Simulation summary

RPBE gives Y2Re2AlSb (Amm2) (on the lattice of Y2Mn2AlSb) an average DOS within approximately ±0.2 eV of the Fermi level of 0.601 states/eV per atom.
r2SCAN meta-GGA predicts that tetragonal ordered Hf₀.₇₅Zr₀.₂₅O₂ (P-42m) (-3% uniaxial strain along [001], other dimensions held) has an electron effective mass of 0.86 mₑ.
rev-vdW-DF2 gives h-BN (P63/mmc) (-2.4% uniaxial strain along [1-100]) a strain energy Es of 14.01 meV atom⁻¹ and an applied uniaxial stress (σ > 0 for tension) of -20.84 GPa.
GW (G0W0 from PBE) predicts that tetragonal Li₂TaPO₆ (P4/m) has a theoretical electronic band gap of 3.6 eV.
PET-MAD-S 1.6 (machine-learned potential) gives Y3GeF5 (P-62m) an incompressibility of 65 GPa.
DFT-LDA predicts that orthorhombic RuNbO₄ (Cmmm) has an average DOS within approximately ±0.2 eV of the Fermi level of 0.699 states/eV per atom and a largest local spin magnetic moment μ_spin of 0.003 Bohr magnetons.
GFN1-xTB (tight binding) predicts that trigonal Al₃P₂As (P3m1) has an atomic volume of 21 Å3/atom.
DFT (PBE) predicts that orthorhombic MoRe (Cmm2) (at 6 GPa) has a largest Mo–ligand distance in the first coordination shell of 2.722 Å and a volume change of -1.841 %.
PET-OMAD-S (machine-learned potential) predicts that TaMoN2 (Imm2) (+2.4% uniaxial strain along [010]) has a strain energy Es of 10.22 meV atom⁻¹ and an applied uniaxial stress (σ > 0 for tension) of 13.68 GPa.
DFT (PBE) gives orthorhombic La₅Ni₆Cd₁₁ (Cmmm) an atomic volume of 22 Å3/atom.
DFT (PBE) predicts that rhombohedral Fe₃PtNi₃ (R3m) (-2.4% biaxial strain in the (0001) plane) has a unit-cell edge length a of 2.542 Å, a c-axis length of 44.50 Å, a volumetric mass density of 10.78 g/cm3, a nearest-neighbor distance averaged over all atoms of 2.499 Å, a distance from nickel to the closest atom in its first coordination shell of 2.485 Å and a largest Ni–ligand distance in the first coordination shell of 2.728 Å.
MS2 predicts that monoclinic LaTaO4 (P21/c) (+1% uniaxial strain along [010]) has a hole eff. mass (directional harmonic avg.) of 2.126 mₑ.
PET-MAD-S 1.6 (machine-learned potential) predicts that orthorhombic ordered Si₀.₅Ge₀.₂₅Sn₀.₂₅ (Pmm2) (+1% biaxial strain in the (001) plane) (remark: without LO-TO splitting) has a highest optical phonon frequency at Γ of 445 cm-1.
GW (G0W0 from PBEsol) gives cubic AlF₃ (+1.5% biaxial strain in the (111) plane, other dimensions held) a theoretical electronic band gap of 12.3 eV. When unstrained AlF3 (R-3c) is measured, the band gap is 11.0 eV (approximate value).
RPBE predicts that Ca2AuInO4 (P4/mmm) (on the lattice of Ca2AuGaO4) has an average DOS within approximately ±0.2 eV of the Fermi level of 0.155 states/eV per atom.
SevenNet-0 (machine-learned potential) gives tetragonal Ba₃Sc₂O₅F₂ (I4/mmm) (remark: without LO-TO splitting) a highest optical phonon frequency at Γ of 672 cm-1.
DFT (PBE) gives GeSiO4 (I41md) a lowest optical phonon frequency at Γ (imaginary shown as negative) of 189.6 cm-1, a one-third of the trace of the high-frequency dielectric tensor of 3.922, a long-wavelength index of refraction (isotropic average) of 1.980 and a refractive index difference ne − no of 0.070.
DFT (PBEsol) gives La2MnAlO6 (P4/mmm) a volumetric mass density of 6.868 g/cm3, a nearest-neighbor distance averaged over all atoms of 2.049 Å, a unit-cell edge length a of 3.815 Å, a c-axis length of 7.569 Å and an avg. NN distance at the Mn site (6 neighbors) of 1.913 Å.
DFT (PBEsol) predicts that trigonal PdFe₂Co (P3m1) (on the lattice of MnFe2Co) (remark: doubtful) has a magnetization M of 0.2 μ_B/atom.
DFT (PBE) gives orthorhombic PdAuAg₂ (Pmm2) (-2% biaxial strain in the (001) plane) (remark: doubtful: the k-mesh, or the interpolation on it, may be too coarse) an average DOS within approximately ±0.2 eV of the Fermi level of 0.295 states/eV per atom and an average Fermi velocity of 9.433 10⁵ m/s.
SevenNet-l3i5 (machine-learned potential) predicts that rhombohedral ZrTaCSi (R3m) has a ΔEf of -0.7 eV per atom.
DFT-LDA gives beta-Sn (I4₁/amd) an average DOS within approximately ±0.2 eV of the Fermi level of 0.458 states/eV per atom, an average Fermi velocity of 13.16 10⁵ m/s, a direction-averaged Drude plasma frequency of 9.294 eV, an intraband plasma frequency ωp (E ∥ ab) of 9.605 eV, a free-carrier plasma energy in the c direction of 8.639 eV and a (ρλ)_avg over directions of 8.125 10⁻¹⁶ Ω m².
RPBE gives a sheet of GaTe an IP of 5.2 eV.
PW91 predicts that CuSbF4 (Cmmm) (remark: doubtful) has an average DOS within approximately ±0.2 eV of the Fermi level of 0.441 states/eV per atom.